DFT results

Ni3CdN (space group Pm-3m) by DFT (r2SCAN) → K$_0$ 203 GPa
Ba$_4$SiTe$_2$ (space group No. 122) by DFT (r2SCAN) → K$_0$ 27 GPa
barium ruthenium copper arsenide Ba$_2$Ru$_2$Cu$_4$As$_5$ (space group No. 139) by DFT (r2SCAN) → K$_0$ 77 GPa
Ba2ScSbO6 (space group Fm-3m) by DFT (r2SCAN) → K$_0$ 154 GPa
iridium oxide Ir$_3$O$_7$ (space group No. 14) by DFT (r2SCAN) → K$_0$ 209 GPa
Be$_2$GaGe$_2$N$_5$ (space group No. 36) by DFT (r2SCAN) → K$_0$ 205 GPa
Tl3MgCdTa3O14 (space group R-3m) by r2SCAN+rVV10 → K$_0$ 150 GPa
hafnium copper germanide Hf$_5$CuGe$_3$ (space group No. 193) by DFT (r2SCAN) → K$_0$ 144 GPa
sodium tantalum niobium oxide Na$_2$TaNbO$_6$ (space group No. 146) by DFT (r2SCAN) → K$_0$ 89 GPa
Ba$_2$NF (space group No. 166) by r2SCAN+rVV10 → K$_0$ 56 GPa
Ba2Sc10Mg6Zr14SiC19 (space group P-3m1) by DFT (r2SCAN) → K$_0$ 88 GPa
MgTe (space group Fm-3m) by r2SCAN+rVV10 → K$_0$ 52 GPa
Hf16Ta4TlC16Sb8 (space group C2/m) by r2SCAN+rVV10 → K$_0$ 77 GPa
intermetallic HfAl$_2$ (space group No. 227) by DFT (r2SCAN) → K$_0$ 128 GPa
Li$_2$ZnGeTe$_4$ (space group No. 121) by r2SCAN+rVV10 → K$_0$ 33 GPa
AlVO$_4$ (aluminum orthovanadate) (space group No. 220) by DFT (r2SCAN) → K$_0$ 56 GPa
Zr₂PbN (space group P6₃/mmc, no. 194) by DFT (r2SCAN) → K$_0$ 136 GPa
scandium oxide Sc$_4$O$_5$ (space group No. 87), ISPIN = 1 by DFT (r2SCAN) → K$_0$ 171 GPa
cadmium tin selenide CdSnSe$_2$ (space group No. 62) by DFT (PBEsol) → K$_0$ 35 GPa
calcium hafnium germanide CaHf$_4$Ge$_4$ (space group No. 14) by DFT (r2SCAN) → K$_0$ 110 GPa
intermetallic MgHg$_2$ (space group No. 164) by r2SCAN+U+rVV10 → K$_0$ 52 GPa
MoSeS (molybdenum sulfide selenide) (space group No. 51) by DFT (r2SCAN) → K$_0$ 38 GPa
magnesium bismuth telluride Mg$_5$Bi$_2$Te$_2$ (space group No. 164) by r2SCAN+rVV10 → K$_0$ 28 GPa
Ag$_3$As$_2$O$_7$ (space group No. 15) by DFT (r2SCAN) → K$_0$ 47 GPa
iron cobalt silicide Fe$_3$Co$_3$Si$_2$ (space group No. 224) by DFT (r2SCAN) → K$_0$ 242 GPa
copper cadmium indium selenide CuCd$_2$InSe$_4$ (space group No. 121) by r2SCAN+rVV10 → K$_0$ 59 GPa
CaNiPd4Zn4 (space group P4/m) by DFT (r2SCAN) → K$_0$ 122 GPa
Tl$_4$Al$_6$SiO$_{13}$ (space group No. 120) by DFT (r2SCAN) → K$_0$ 43 GPa
MnV2O7 (space group P21) by r2SCAN+U → K$_0$ 50 GPa
LiBiO$_3$ (lithium bismuthate) (space group No. 56) by r2SCAN+rVV10 → K$_0$ 102 GPa
KAl3O5 (space group P212121) by DFT (r2SCAN) → K$_0$ 106 GPa
Ba$_3$B$_{12}$Se$_2$ (space group No. 139) by DFT (r2SCAN) → K$_0$ 73 GPa